{"formula": "wurtzite AlN with 16.7% Ca and 16.7% Si on the cation sublattice", "case": "unstressed, one Al32Ca8Si8N48 SQS, uniform polarity inversion across the flat-layer hexagonal state", "xc": "PBEsol", "remark": "not checked against measurements", "barrier height for polarization switching [meV per formula unit]": 264.6, "E_reversed − E_initial (dopants fixed in place) [meV per formula unit]": -7.8, "c-axis spontaneous polarization, half the polarization change on switching [μC/cm2]": 126.7}